Calculated properties

We ran rev-vdW-DF2//r2SCAN+rVV10 on the reaction SiC4H11* → C4H9* + SiH* + H* at a full inhibitor layer of butylsilane (bound by SiH3(nBu) → SiC4H11* + ½ H2; 6.1 per nm²) on clean copper (111) surface (A = 1.48 nm² per cell) (remark: r2SCAN+rVV10 missed its lab check on layers' densities and losses; a higher saddle may lie on the way; a surface atom is also pulled from its site) and found that its activation barrier is 2.02 eV. When the reaction Hf(MeCp)2Me2 → C14H19Hf* + H* (by C-H scission; Hf(MeCp)2Me2 = dimethylbis(methylcyclopentadienyl)hafnium) at a full inhibitor layer of aniline (bound by aniline → C6H6N* + ½ H2; 2.7 per nm²), less one molecule per cell, on clean tungsten (110) surface (1.48 nm² supercell, gas pressure 10 Pa) is calculated with transition-state theory on r2SCAN+rVV10 (remark: not checked against measurements; assumes that the H is carried off; with estimated vibrations), the log10 of the net rate per site in s⁻¹, ignoring competing reactions (150 °C) is 4.1, the log10 of the net rate per site in s⁻¹, ignoring competing reactions (250 °C) is 4.1 and the log10 of the net rate per site in s⁻¹, ignoring competing reactions (350 °C) is 3.9. When (cyclopentadienyl)tris(dimethylamido)hafnium adsorbed on a full inhibitor layer of trimethoxy(phenyl)silane (bound by SiPh(OMe)3 + H* → SiC8H11O2* + CH4O; 2.5 per nm²), less one molecule per cell, on OH-terminated amorphous HfO2 (6.7 OH nm⁻²) (1.19 nm² supercell, gas pressure 10 Pa) is calculated with transition-state theory on rev-vdW-DF2//r2SCAN+rVV10 (remark: not checked against measurements; one patch of a glass that a learned potential made; the reference layer relaxed to a lower form; with estimated vibrations), the log10 of the equilibrium fractional coverage by the intact molecule, ignoring reactions (250 °C) is -6.9. We ran transition-state theory on r2SCAN+rVV10 on the reaction Ru(dmbd)(CO)3 → Ru(dmbd)(CO)2* + CO (Ru(dmbd)(CO)3 = tricarbonyl(2,3-dimethylbutadiene)ruthenium) on a-Si3N4 surface at coverages of 4.3 nm⁻² for F and 4.3 nm⁻² for NH (1.16 nm² supercell, gas pressure 10 Pa) (remark: this method missed its lab check on sticking probabilities; a higher saddle may lie on the way; an unconfirmed saddle; an upper limit; its edge-sharing tetrahedra may be unusually reactive; one patch of a glass that a learned potential made; the slab has a lower form) and found that its Arrhenius activation energy of the reaction from the adsorbed state (250 °C) is 1.75 eV, its log10 of the prefactor of the reaction from the adsorbed state in s⁻¹ (250 °C) is 13.4, its log10 of the rate constant of the reaction from the adsorbed state in s⁻¹ (250 °C) is -3.5 and its log10 of the reaction probability per collision (250 °C) is -14.8.